Simulation summary

cobalt nickel silicide (Co3NiSi4) (No. 146), uniaxially strained by -3% along [1-100]
functional: GFN1-xTB (tight binding)
V/N: 11.6 Å³ per atom

Zn4Te3Se (No. 221)
functional: PBE
V/N: 23.2 Å³ per atom